First-principles data

## ordered Sc0.125Al0.875N [Cm], chlorine interstitial, ordered alloy, elemental reference states for all atomic chemical potentials
HSE results
remark: a lower state may be missing; not converged with the cell's size; not checked against measurements
midgap formation energy: 5.01 eV
ground-state defect charge for EF − EV = Eg/2: 1 e
formation energy at the VBM for charge state +1: 2.34 eV